Calculated properties

Crystal	Symmetry	System	experimental value	Theory	Remark	Result
BaNb$_{7}$O$_{9}$	No. 123	(100) slab, terminated by BaNb$_{2}$O$_{5}$ over Nb$_{5}$O$_{4}$ and, on the other side, terminated by Nb$_{5}$O$_{4}$ over BaNb$_{2}$O$_{5}$	-	r2SCAN	-	mean surface energy 1.50 J/m²; mean tensile surface stress averaged over directions 3.0 N/m
GeSe2	Ibam	(110) surface, ending in Se over Se and 2 Ge	-	r2SCAN+rVV10	-	tensile surface stress averaged over directions -0.1 N/m
Rb$_{3}$Nb$_{2}$Br$_{9}$	No. 194	(10-10) slab, terminated by Br over half a plane of Rb and 4 Br	-	r2SCAN+rVV10	-	outer atoms move out from slab middle (Br) 0.00 Å
2H-YCuO2	P63/mmc	Y vacancy, in the growth that favours it most	-	r2SCAN with HSE06 band edges	further charges may be stable	formation energy with Fermi level at valence band top (charge -2) 6.29 eV; formation energy with Fermi level at valence band top (charge -3) 7.89 eV
Sr$_{3}$WO$_{6}$	No. 14	self-trapped electron polaron	-	r2SCAN	-	trapping energy 0.40 eV; level below conduction band 1.38 eV; distortion energy 0.98 eV; hopping barrier 0.26 eV
CaCO$_{3}$	No. 2	(10-1) slab, terminated by 2 O over C	CaCO3 (R-3c): surface energy = 0.23 J/m² (single crystal, solid-vapour)	r2SCAN	-	surface energy 0.56 J/m²
ordered Zr$_{2}$Ge$_{0.5}$Si$_{0.5}$	No. 124	(001) slab, terminated by 4 Zr over GeSi	-	r2SCAN	-	work function 3.94 eV
ordered ZnSe$_{0.5}$S$_{0.5}$	No. 115	Al substitutional on Zn	-	r2SCAN with HSE06 band edges	-	transition level above valence band (+1/0) 2.73 eV; transition level below conduction band (+1/0) 0.03 eV